{"compound": "the reaction H2* + O* → OH* + H* on Ru(10-15)", "method": "harmonic transition-state theory on RPBE//rev-vdW-DF2", "log10 of the forward rate constant in s⁻¹ (200 °C, per site at unit coverages)": 1.6, "log10 of the forward rate constant in s⁻¹ (300 °C, per site at unit coverages)": 3.4, "log10 of the forward rate constant in s⁻¹ (400 °C, per site at unit coverages)": 4.7, "log10 of the backward rate constant in s⁻¹ (300 °C, per site at unit coverages)": 2.0}
{"compound": "a-InGaZnO4 at a low density of 5.24 g/cm³", "system": "Ga atom (bonded to 4 O; 2.76 Å from the defect) at an O vacancy (charge +2; the missing O was bonded to 2 Ga and 1 Zn; nearest metals Zn at 1.7 Å, Ga at 2.6 Å, Ga at 2.8 Å, Ga at 3.6 Å and Ga at 3.7 Å)", "method": "LAK on r2SCAN geometries", "remark": "such values missed their lab check; a learned potential made the glass; includes a lasting rearrangement of the glass", "quadrupole coupling C_Q of ⁷¹Ga [MHz]": 16.4}
{"compound": "the gas-phase protolysis TiF4 + CH3CH(CH3)OH → Ti(CH3CH(CH3)O)F3 + HF", "method": "CCSD(T)//ωB97X-D3(BJ)", "remark": "the same calculation in ωB97M-V missed its lab check on activation energies; the saddle lies below the separated products; its basis overbinds saddles with such heavy atoms, so the barrier is probably too low", "activation enthalpy at 298 K (from separated reactants, singlet path) [kJ/mol]": 3.7}
{"compound": "MgO", "space_group": "Fm-3m", "system": "interstitial H, charge 0, spin 1/2, about Td symmetry, nucleus: O with 1 H at 1.93 Å and 6 Mg at 2.06 to 2.19 Å, 1.93 Å from the atom with the most spin, mean of 4 alike", "method": "r2SCAN on HSE06 geometries", "remark": "this charge is never the stable one", "quadrupole coupling eQVzz/h of ¹⁷O [MHz]": -0.40, "net spin on the atom (in its Voronoi cell) [electrons]": 0.114}
{"compound": "ZnO (wurtzite), Be content 50% of cation sites", "system": "stress-free, one quasi-random Zn24Be24O48 cell, single domain", "method": "DFT-LDA", "remark": "the same calculation in r2SCAN+rVV10 missed its lab check", "piezoelectric constant d31 [pm/V]": -2.6, "piezoelectric constant d15 [pm/V]": -5.0}
{"compound": "free-standing θ-Al2O3(100) slab (C2/m) with 6 cation layers", "system": "indexed on a 11.8 × 2.9 × 5.6 Å cell, 2×1 cell, with 2 × (O replaced by NH) on each face per 33 Å² cell", "method": "r2SCAN+rVV10", "remark": "not checked against measurements", "mean cation Bader charge in cation layer 1 (counted from the surface, mean of both faces) [e]": 2.47, "mean cation Bader charge in cation layer 2 (counted from the surface, mean of both faces) [e]": 2.51, "mean cation Bader charge in cation layer 3 (counted from the surface, mean of both faces) [e]": 2.51}
{"compound": "m-ZrO2", "system": "fluorine–vacancy defect pair (F_O–V_O), charge +1, on the O site with 4 Zr at 2.15 to 2.27 Å and the O site with 3 Zr at 2.05 to 2.16 Å, atom: O with 4 Zr at 2.13 to 2.33 Å, 2.6 Å from the defect", "method": "PBEsol ΔSCF on r2SCAN geometries", "remark": "such values missed their lab check", "core-level O 1s binding-energy shift (relative to the same site in the perfect crystal) [eV]": 0.38, "core-level O 1s binding-energy shift (relative to the mean over O's sites in the perfect crystal) [eV]": 0.60}
{"compound": "gaseous Ru(allyl)(cod)⁺", "system": "cation of: (allyl)(1,5-cyclooctadiene)ruthenium", "method": "ωB97M-V//ωB97X-D3(BJ)", "ground-state spin multiplicity": 1}
{"compound": "α-Ga2O3", "space_group": "R-3c", "system": "Bi on Ga's site", "method": "DD-RSH-CAM", "distance from the Bi atom to its nearest neighbour, O (charge +2) [Å]": 2.01, "displacement of the Bi atom from the lattice site (charge +2) [Å]": 0.02, "distance from the Bi atom to its nearest neighbour, O (charge 0) [Å]": 2.18, "displacement of the Bi atom from the lattice site (charge 0) [Å]": 0.26}
{"compound": "amorphous In-Ga oxide (In:Ga = 1:1)", "system": "O atom (bonded to 4 In; 2.42 Å from the defect) at an O vacancy (charge 0; the missing O was bonded to 4 In; nearest metals In at 1.7 Å, In at 2.1 Å, In at 2.5 Å, In at 2.6 Å and Ga at 3.8 Å)", "method": "HSE06 on r2SCAN geometries", "remark": "such values missed their lab check; a learned potential made the glass; includes a lasting rearrangement of the glass; the sign means little, as η is near 1", "quadrupole coupling C_Q of ¹⁷O [MHz]": -2.45}
{"compound": "β-phase Si3N4(0001) with 6.0 nm⁻² OH and 6.0 nm⁻² NH, with 2.0 nm⁻² OH exchanged for Cl", "system": "1.50 nm² cell", "method": "r2SCAN+rVV10", "remark": "the starting surface has a lower form", "mean Bader charge (added Cl bonded to 1 Si) [e]": -0.79, "mean Cl-Si bond length (added Cl bonded to 1 Si) [Å]": 2.072}
{"compound": "gas-phase dissociative electron attachment e⁻ + Hf(OtBu)4 → Hf(OtBu)3 + OtBu⁻", "method": "ωB97M-V//ωB97X-D3(BJ)", "remark": "not checked against measurements", "thermochemical threshold energy at 0 K [eV]": 3.52}
{"compound": "dissociation of adsorbed COOH into adsorbed CO2 and an adsorbed H atom on Si-terminated PtSi(011) (axes b < a < c)", "method": "rev-vdW-DF2", "remark": "not checked against measurements", "reaction energy (each species adsorbed separately) [eV]": -0.55}
{"compound": "one Ca atom on free-standing monolayer 1H-MoS2 with a vacancy of one Mo and three of its S neighbours (cut from the upper face)", "method": "RPBE on r2SCAN+rVV10 geometries", "remark": "not checked against measurements; leaving the opening costs more", "barrier to pass through the sheet from where it lands (from above) [eV]": 1.26, "barrier to pass through the sheet from where it lands (from below) [eV]": 1.27}
{"compound": "a-In–Ga–Zn–O with cation ratio In:Ga:Zn = 1:3:2", "system": "O atom (bonded to 1 In, 1 Ga and 1 Zn; 3.24 Å from the defect) at an O vacancy holding one H (charge +1; as H on metal; the missing O was bonded to 1 In and 2 Ga; nearest metals Ga at 1.8 Å, In at 2.1 Å, Ga at 2.8 Å, Ga at 3.2 Å and Ga at 3.2 Å)", "method": "r2SCAN meta-GGA", "remark": "such values missed their lab check; a learned potential made the glass", "quadrupole coupling C_Q of ¹⁷O [MHz]": 5.87, "field-gradient asymmetry η": 0.59}
{"compound": "I-covered Al(110) at a coverage of 8.9 I atoms/nm², starting from the clean surface", "system": "reaction I(g) → I(surface), 0.90 nm² cell", "method": "RPBE//r2SCAN+rVV10", "remark": "r2SCAN+rVV10 missed its lab check; a rebuilt layer, which a real surface needn't reach", "mean reaction energy (from zero up to this coverage) [eV]": -2.01}
{"compound": "CH3CH2C(O)CCHCCHCH* → CH3CH2C(O)CCHC* + C2H2* on Mo(110)", "method": "RPBE//rev-vdW-DF2", "remark": "not checked against measurements", "reaction energy (each species adsorbed separately) [eV]": -0.59}
{"compound": "amorphous In-Zn-O with In:Zn = 1:2", "system": "Zn atom (bonded to 3 O; 3.94 Å from the defect) at an O vacancy (charge +2; the missing O was bonded to 1 In and 3 Zn; nearest metals Zn at 2.0 Å, Zn at 2.2 Å, In at 2.4 Å, Zn at 2.7 Å and Zn at 3.3 Å)", "method": "HSE06 on r2SCAN geometries", "remark": "such values missed their lab check; a learned potential made the glass; includes a lasting rearrangement of the glass", "quadrupole coupling C_Q of ⁶⁷Zn [MHz]": 49.3}
{"compound": "gaseous ReI2⁺", "system": "cation of: rhenium diiodide", "method": "ωB97M-V//ωB97X-D3(BJ)", "ground-state spin multiplicity": 5}
{"compound": "first transition state in the aqueous cleavage of the Si-O bond of Si(CH3)(OH)2-OSiH3 (a cluster model of a low-k organosilicate) by acid hydrolysis with H3O⁺", "system": "3 further explicit waters, etchant at 1 mol/L, associative path; at this point: Si-O forms and 2 H transfers", "method": "B3LYP-D4/C-PCM", "Si-O distance (bond to the leaving group) [Å]": 1.820, "magnitude of the imaginary frequency [cm-1]": 261, "Si-O distance (forming bond) [Å]": 2.033, "angle between the forming bond and the bond to the leaving group [degrees]": 173}
{"compound": "single Br atom on freestanding graphene with one C monovacancy", "method": "RPBE-D3(0) on r2SCAN+rVV10 geometries", "remark": "barely checked against measurements", "binding energy (at its deepest site, against the free atom, positive if bound) [eV]": 2.59, "energy relative to ½ Br2 (at its deepest site) [eV]": -1.47}
{"compound": "amorphous SiO2 on single-layer MoS2", "system": "S atom (bonded to 3 Mo at 2.39 Å; 2.8 Å from the defect's centre; 1.5 Å into the monolayer MoS2 from the interface) at an O dangling bond (backed by one Si) (charge -1; 0.7 Å into the amorphous SiO2 from the interface) in a stack", "method": "PBEsol ΔSCF on HSE06+D3(BJ) geometries", "remark": "atoms' shifts narrowly missed their lab check; one small model of the interface", "core-level S 2p binding-energy shift (relative to the mean line inside the monolayer MoS2 without the defect) [eV]": -0.46, "initial-state part of the S 2p shift (relative to the mean line inside the monolayer MoS2 without the defect) [eV]": -0.45, "final-state (screening) part of the S 2p shift (relative to the mean line inside the monolayer MoS2 without the defect) [eV]": -0.01}
{"compound": "antipolar orthorhombic Pbca ZrO2 with a beryllium cation fraction of 3.12% and a compensating oxygen-vacancy concentration of 1.56% of O sites", "system": "stress-free, one quasi-random Zr31BeO63 cell", "method": "r2SCAN meta-GGA", "remark": "not checked against measurements", "energy relative to the polar Pca21 phase [meV per formula unit]": -6.9}
{"compound": "bare Pt(111) slab", "system": "reaction Hf(NMe2)4 → C8H23HfN4* + H* (by C-H scission; Hf(NMe2)4 = tetrakis(dimethylamido)hafnium) at a full inhibitor layer of (dimethylamino)trimethylsilane (bound by SiMe3(NMe2) → SiC5H14N* + ½ H2; 1.8 per nm²), less one molecule per cell,, 1.67 nm² cell, gas at 10 Pa", "method": "transition-state theory on optB88-vdW//r2SCAN+rVV10", "remark": "not checked against measurements; assumes that the H is carried off; with estimated vibrations", "log10 of the net rate per site in s⁻¹, ignoring competing reactions (150 °C)": 4.0, "log10 of the net rate per site in s⁻¹, ignoring competing reactions (250 °C)": 4.1, "log10 of the net rate per site in s⁻¹, ignoring competing reactions (350 °C)": 4.0}